{"compound": "ordered Hf0.25Zr0.25Ti0.5Si2", "space_group": "Pm", "method": "DFT (r2SCAN)", "a-axis lattice constant [Å]": 7.215, "lattice parameter b [Å]": 3.608, "c lattice constant [Å]": 7.323}